Simulation summary

ZnBa2As2 in #72
functional: r2SCAN+rVV10
mean onsite force constant of the barium atoms: 62 N/m
mean onsite force constant of the zinc atoms: 83 N/m
mean onsite force constant of the arsenic atoms: 79 N/m

Mn5Ge3 in #193
functional: DFT (r2SCAN)
mean onsite force constant of the manganese atoms: 128 N/m
mean onsite force constant of the germanium atoms: 161 N/m